I4/mmm Cs2HgO2(001) on P42/mnm MgF2(100) by r²SCAN+rVV10 => work of separation 0.147 J/m², shortest distance across 3.31 Å, interface dipole -0.212 eV
film of Ir on AlAs(110) by r²SCAN with HSE06 band edges (remark: this method failed a lab check: a barrier's change between two contacts on one III–V crystal; this method failed a lab check: a barrier's change between two nitrides or other such compounds on Si or Ge) => electron barrier 1.00 eV, hole barrier 0.991 eV
cubic Si(110) with an orthorhombic RuSb$_2$(110) overlayer by r²SCAN+rVV10 => work of separation 1.59 J/m², shortest distance across 2.52 Å, interface dipole -0.624 eV
triclinic Mg$_2$V$_2$O$_7$(001) with a hexagonal Mg(0001) overlayer by r²SCAN+rVV10 (remark: this method failed a lab check: work of separation) => work of separation 0.903 J/m²
orthorhombic Rb$_2$ZnCl$_4$(001) with a tetragonal TiAl(001) overlayer by r²SCAN+rVV10 (remark: this method failed a lab check: work of separation) => work of separation 0.942 J/m²
orthorhombic Sb$_2$S$_3$(100) with a tetragonal NdOBr(001) overlayer by r²SCAN+rVV10 => work of separation 0.173 J/m², shortest distance across 3.38 Å, interface dipole -0.0567 eV
film of Gd$_3$Si$_5$ on Si(111) by r²SCAN with HSE06 band edges (remark: 4f levels left out) => electron barrier 0.241 eV, hole barrier 0.878 eV
tetragonal WSi$_2$(110) on tetragonal La$_2$O$_2$Te(103), fit 4 by r²SCAN+rVV10 with HSE06 band edges (remark: this method failed a lab check: a barrier's change between two metals on one substrate) => electron barrier 1.28 eV, hole barrier 1.34 eV
1L-PtTe$_2$/1L-BiI$_3$ by HSE06 with r²SCAN's spin-orbit shift (remark: unreliable, as it has next to no gap) => theoretical lower sheet's gap 2.16 eV, theoretical upper sheet's gap 0.646 eV
Fm-3m CoO(100) on F-43m ScNiSb(100) by r²SCAN+rVV10 => work of separation 1.34 J/m², shortest distance across 1.87 Å, interface dipole -0.0729 eV
Fm-3m HfN(100) on Fm-3m CaSe(100) by r²SCAN+rVV10 with HSE06 band edges (remark: this method failed a lab check: a barrier's change between two metals on one substrate) => electron barrier 0.154 eV, hole barrier 2.69 eV
MnAl$_3$(112) in I4/mmm, No. 139, no spin by DFT (r2SCAN) => surface energy 0.89 J/m²